Simulation summary

According to SG4, Cs2Tl3Cl5 [C2/m] (remark: doubtful: it includes the strain energy of another functional's geometry) has a formation energy of -1.28 eV per atom.
According to MACE-MPA-0 (machine-learned potential), Nb2V3W3 [Cmmm] has a formation energy of -0.02 eV per atom.
According to SevenNet-l3i5 (machine-learned potential), Ir₃Ca₅O₁₂ [P6̄2m] has a formation energy of -1.93 eV per atom.
According to PET-OMAD-S (machine-learned potential), AgCu₇La₂Si₄ [Cm] has a formation energy of -0.40 eV per atom.
According to PET-MAD-S 1.6 (machine-learned potential), a sheet of Zr4TaS10 [C2/m] (1 layer) (remark: doubtful: it includes the strain energy of another functional's geometry) has a formation energy of -1.68 eV per atom.
At the PET-OMat-S (machine-learned potential) level, Rh₄Ru₄Mn₄SiGe₃ [P4̄3m] shows a formation energy of -0.39 eV per atom.
According to vdW-DF2, GaAlIn₄As₄Sb₂ [C2/m] (remark: doubtful: it includes the strain energy of another functional's geometry) has a formation energy of 0.15 eV per atom.
At the MACE-MPA-0 (machine-learned potential) level, ZnHg₂Cd₂Se₃S₂ [Cm] shows a formation energy of -0.47 eV per atom.
At the PET-OMat-S (machine-learned potential) level, TaTi4Tl3 [Cmmm] shows a formation energy of 0.09 eV per atom.
According to LDA, a sheet of MoVSe4 [Pm] (1 layer) (remark: doubtful: it includes the strain energy of another functional's geometry) has a formation energy of -0.65 eV per atom.
According to LDA, ZnInAsTe [R3m] (remark: doubtful: it includes the strain energy of another functional's geometry) has a formation energy of -0.23 eV per atom.
According to GGA-PBEsol, Al₃GaAsPSb₂ [Cm] has a formation energy of -0.25 eV per atom.
At the GGA-PBEsol level, BiAgCa [Pnma] shows a formation energy of -0.58 eV per atom.
At the HSE level, Cu₅Sc [F4̄3m] shows a formation energy of -0.16 eV per atom.
According to r²SCAN, AlGaIn₂Te₄ [I4̄2m] has a formation energy of -0.41 eV per atom.
At the r2SCAN+SOC level, Ca₃Sr₂Ba₂ [P1̄] (remark: doubtful: it includes the strain energy of another functional's geometry) shows a formation energy of 0.03 eV per atom.